DFT results

With HSE, we obtain for a carbon-on-fluorine substitution (CF) in alpha-calcium difluoride a shortest C–F bond length, q = +1 of 1.45 angstrom, an off-center distance of the C dopant, charge state +1 of 0.37 angstrom, a shortest C–Ca bond length, q = -1 of 2.35 angstrom, an off-center distance of the C dopant, charge state -1 of 0.00 angstrom, a shortest C–Ca bond length, q = -2 of 2.26 angstrom and an off-center distance of the C dopant, charge state -2 of 0.00 angstrom.